DFT results

Task: estimate the HSE06 (relaxed in HSE06) result for O at an interstitial site in amorphous Ga-Zn oxide (Ga:Zn = 2:1 at. ratio) (at a site where it rests at charge 0 as a peroxide ion, with O bonded to Ga at 1.89 Å, Ga at 2.00 Å, Zn at 2.45 Å, and O bonded to Zn at 1.97 Å, Ga at 2.07 Å) (remark: a learned potential made the glass; not checked against measurements, and a related check on crystals missed; one site in one model).
Answer: (0/1-) defect level below the bottom of the conduction band 1.11 eV